We ran r²SCAN on HSE06 geometries on Mg on Al's site next to Sc on Al's site in wurtzite AlN (P63mc) (charge 0, spin 1/2, about Cs symmetry, nucleus: N with 4 Al at 1.89 Å, 2.9 Å from the atom with the most spin, mean of 2 alike) and found that its quadrupole coupling eQVzz/h of ¹⁴N is 0.35 MHz and its net spin on the atom (in its Voronoi cell) is 0.058 electrons. When the hafnium-vacancy pair (Hf_Si–V_N) in beta-Si3N4 (charge 0, spin 1/2, on the N site with 3 Si at a mean 1.73 Å, about Cs symmetry, nucleus: N with 2 Si at 1.71 Å and 1 Hf at 2.07 Å, 2.07 Å from the atom with the most spin) is calculated with DD-PBE0 on HSE06 geometries (remark: the sign means little, as η is near 1), the quadrupole coupling eQVzz/h of ¹⁴N is -1.57 MHz. When the calcium-fluorine pair (Ca_Ga–F_i) in GaN (charge -1, spin 1/2, about C1 symmetry, nucleus: N with 4 Ga at 1.94 to 1.96 Å, 2.72 Å from the atom with the most spin) is calculated with HSE06 (remark: the sign means little, as η is near 1), the quadrupole coupling eQVzz/h of ¹⁴N is -0.21 MHz and the field-gradient asymmetry η is 0.95. When Mg on B's site in h-BN (P63/mmc) (at the measured lattice, charge 0, spin 1/2, about C1 symmetry, nucleus: N with 3 B at 1.44 to 1.45 Å, 2.4 Å from the atom with the most spin, mean of 2 alike) is calculated with DD-PBE0 on HSE06 geometries (remark: the sign means little, as η is near 1), the quadrupole coupling eQVzz/h of ¹⁴N is -0.24 MHz.